| Crystal | Space group | Theory | Remark | Enthalpy of mixing ΔH_mix from the Cm end members Sn2SiSe4 and Sn2SiS4 [meV/atom] |
|---|---|---|---|---|
| Sn2SiSe2S2 | Cm | PBEsol | doubtful: the cell and its end members may not have kept one structure | -10.83 |
| Sn2SiSe3S | No. 8 | r²SCAN | doubtful: the cell and its end members may not have kept one structure | -0.547 |